{"compound": "Ba3Pt7Au8(331)", "space_group": "Cmmm", "method": "r2SCAN", "surface energy σ [J m-2]": 1.14}
{"compound": "SrNb2Se4(001)", "space_group": "P212121", "method": "r2SCAN+rVV10", "remark": "may be polar", "surface energy σ [J m-2]": 1.12}
{"compound": "Pb3Pt2Sn5O20(021)", "space_group": "Cmmm", "method": "r2SCAN", "remark": "may be polar", "surface energy σ [J m-2]": 1.38}
{"compound": "TaAu12", "space_group": "Im-3", "system": "(110) surface", "method": "r2SCAN", "surface energy σ [J m-2]": 0.91}
{"compound": "LaPaTi2N4(001)", "space_group": "Pmmn", "method": "r2SCAN", "surface energy σ [J m-2]": 0.96}
{"compound": "RhPt6Ge(119)", "space_group": "Amm2", "method": "r2SCAN", "surface energy σ [J m-2]": 1.58}
{"compound": "loellingite FeAs2(110)", "system": "no spin", "method": "r2SCAN", "surface energy σ [J m-2]": 1.66}
{"compound": "Li7Ti16N24(021)", "space_group": "Cmmm", "method": "r2SCAN", "surface energy σ [J m-2]": 1.18}
{"compound": "La3SbN2(010)", "space_group": "Cmcm", "method": "r2SCAN", "surface energy σ [J m-2]": 0.42}
{"compound": "NiZn3(111)", "space_group": "I4/mmm", "system": "no spin", "method": "r2SCAN", "surface energy σ [J m-2]": 1.36}
{"compound": "Li3ScAl2C3", "space_group": "Imm2", "system": "(301) surface", "method": "r2SCAN", "remark": "may be polar", "surface energy σ [J m-2]": 1.52}
{"compound": "ThCoGe2(010)", "space_group": "Cmcm", "system": "no spin", "method": "r2SCAN", "surface energy σ [J m-2]": 1.38}
{"compound": "Cs2(SH)(SeH)", "space_group": "Pm", "system": "(100) facet", "method": "r2SCAN+rVV10", "surface energy σ [J m-2]": 0.15}
{"compound": "Bi12PdTa3O27F", "space_group": "P1", "system": "(001) surface", "method": "r2SCAN", "surface energy σ [J m-2]": 0.59}
{"compound": "ThW6S8(11-20)", "space_group": "R-3", "method": "r2SCAN", "surface energy σ [J m-2]": 0.74}
{"compound": "NaCa2YTe4(111)", "space_group": "P2/m", "method": "r2SCAN+rVV10", "surface energy σ [J m-2]": 0.43}
{"compound": "AuAl(100)", "space_group": "P213", "method": "r2SCAN", "surface energy σ [J m-2]": 0.51}
{"compound": "ZnGa2GeN4(102)", "space_group": "I-42m", "method": "r2SCAN", "surface energy σ [J m-2]": 2.03}
{"compound": "AlTaN2(10-10)", "space_group": "P63/mmc", "method": "r2SCAN", "surface energy σ [J m-2]": 2.41}
{"compound": "HoSnGe(010)", "space_group": "Cmcm", "method": "r2SCAN", "surface energy σ [J m-2]": 1.00}
{"compound": "Ta7V3O20", "space_group": "Cmmm", "system": "(111) surface", "method": "r2SCAN", "surface energy σ [J m-2]": 1.51}
{"compound": "La8LuSc7SbAsSe12S8Br2", "space_group": "P1", "system": "(10-2) surface", "method": "r2SCAN", "surface energy σ [J m-2]": 0.64}
{"compound": "Ti3V5Co8Cu3Si8(011)", "space_group": "Pmm2", "system": "no spin", "method": "r2SCAN", "remark": "may be polar", "surface energy σ [J m-2]": 2.52}
{"compound": "MgNiIr5CdB2(301)", "space_group": "P2/m", "method": "r2SCAN", "surface energy σ [J m-2]": 2.02}